Calculated properties

Q: What does r2SCAN + defect scattering theory give for the point defect Si_{Ni} in NiSi (Pnma, #62) (remark: not checked against measurements)?
A: The Tr(Δρ0)/(3c) (c → 0) is 22.4 μΩ cm per at.%, the Δρ0,a/c in the dilute limit is 15.2 μΩ cm per at.%, the specific residual resistivity along the b axis (dilute limit) is 21.7 μΩ cm per at.% and the out-of-plane (c-axis) residual resistivity per at.%, dilute limit is 30.3 μΩ cm per at.%.

Task: estimate the PBEsol result for polar orthorhombic (Pca21) Hf₀.₅Zr₀.₅O₂ with Ga on 6.25% of the cation sites and compensating vacancies on 1.56% of the O sites ((111) thin film, in-plane biaxial strain 0%, one Hf₁₅Zr₁₅Ga₂O₆₃ quasirandom supercell, homogeneous ferroelectric switching along the polar/spacer layer-exchange path) (remark: the same calculation in r2SCAN+rVV10 missed its lab check; real films switch at far lower fields).
Answer: forward intrinsic coercive field (maximum-slope estimate from the switching path) 8.1 MV/cm and ideal coercive field from the steepest point of the switching energy profile, backward 6.8 MV/cm

Task: estimate the r2SCAN ΔSCF on r2SCAN+rVV10 geometries result for a C atom (in C2H3O2; bonded to 3 H and C) of reacted acetic acid (split into C2H3O2 (on Hf) and H (on O)) on hydroxylated m-HfO₂(1̄11) surface with terminal OH, bridging OH and H₂O coverages of 2.3, 2.3 and 2.3 nm⁻² (θ = 0.76 nm⁻²) (remark: not checked against measurements; other products may be lower).
Answer: C 1s core-level shift (CLS) from the line of C with bonds to 3 H and to C in gas-phase AcOH -1.32 eV, ΔBE_initial-state(C 1s) vs. C bonded to 3 H and C in AcOH(g) -0.17 eV and final-state contribution to the C 1s core-level shift relative to C bonded to 3 H and C in gas-phase AcOH -1.15 eV

Q: What does PBEsol on r2SCAN+rVV10 geometries give for a wurtzite Al₀.₆₇Sc₀.₃₃N(0001) film sandwiched between two Pt(111) electrodes under short-circuit boundary conditions (8 cation planes thick, ordered alloy with zigzag chains of the rarer cation, fcc Pt strained to fit the film, abrupt single-domain model, with 1/3 N removed for each outermost cation at its top interface, at the top electrode) (remark: the same calculation in r2SCAN+rVV10 missed its lab check; a band edge may be pinned at the Fermi level; includes any change in the interface's bonding)?
A: The Φn(P away from electrode) − Φn(P toward electrode) is 1.21 eV.

Q: What does r2SCAN ΔSCF give for an O atom (neighbours Ga at 1.84 Å (which has 4 O), In at 2.17 Å (6 O), In at 2.22 Å (6 O)) in amorphous In-Ga-Zn-O (In:Ga:Zn = 2:2:1) (pristine, quenched model 3) (remark: not checked against measurements; a learned potential made the glass)?
A: The O 1s core-level shift (CLS) from the mean O binding energy in the pristine film is -0.18 eV.

Q: What does HISS give for F_i defect in amorphous In-Ga-Zn oxide, cation ratio In:Ga:Zn = 1:4:1 (site occupied as fluoride at defect charge -1, F sitting 1.99 and 2.29 Å from two Ga cations and 2.08 Å from one Zn, electron chemical potential at the CBM, ½F₂ reference state) (remark: a learned potential made the glass; not checked against measurements; one site in one model)?
A: The E^f (q = -1) is -4.47 eV.

Task: estimate the r2SCAN+rVV10 result for the band of the Si-H stretch of SiH2 bonded to Ge and Si (2 modes per cell) at the reacting site after the step Si2H6(g) → Si2H5* + H* (at two bonded surface atoms (bare Ge and bare Ge)) on otherwise H-covered Ge(110) (1.4 nm² cell) (remark: the product may have lower forms).
Answer: intensity-weighted average harmonic wavenumber 2165 cm-1, ν_anh (Morse estimate) 2086 cm-1 and harmonic frequency with H replaced by D 1553 cm-1

Task: estimate the RPBE//rev-vdW-DF2 result for the reaction of adsorbed H₂ with adsorbed Br to give adsorbed HBr and adsorbed H on the Si-terminated (112) surface of tetragonal WSi₂ (remark: not checked against measurements).
Answer: ΔE_rxn (species adsorbed separately) 0.82 eV

Task: estimate the optB88-vdW//r2SCAN+rVV10 result for the reaction N-H* + SiCl4 → N-SiCl3* + HCl on NH₂/NH-terminated amorphous Si₃N₄ (4.3 NH₂/nm², 4.3 NH/nm²) (simulation cell cross-section 1.16 nm²) (remark: r2SCAN+rVV10 missed its lab check on barriers; its edge-sharing tetrahedra may be unusually reactive; one patch of a glass that a learned potential made; the slab has a lower form).
Answer: TS energy relative to separated reactants -0.51 eV

Q: What does rev-vdW-DF2 give for CH4 adsorbed on bare θ-TaN(0001), ending in Ta (coverage 1.12 per nm², intact) (remark: the same calculation in r2SCAN+rVV10 missed its lab check; the surface is metastable, as it has a lower form)?
A: The energy of adsorption, negative when adsorption is favorable is -0.11 eV.

Task: estimate the optB88-vdW//rev-vdW-DF2 result for the reaction Rh(cod)(Cp)* → Rh(cod)* + (Cp)* on Rh(211) (cod: 1,5-cyclooctadiene) (remark: this method puts whole depositions too far uphill).
Answer: ΔE_rxn (species adsorbed separately) -1.68 eV

Task: estimate the r2SCAN+rVV10 result for a C atom (in C5O5W; bonded to O and W; one of 4 alike) of reacted W(CO)6 (split into C5O5W (on Al and Ni) and CO (on Ni)) on clean NiAl(110) (θ = 1.08 nm⁻²) (remark: other products may be lower).
Answer: bonded C–O distance 1.15 angstrom, bonded C–W distance 2.05 angstrom and height above the topmost non-hydrogen atom of the adsorbate-free surface 2.7 angstrom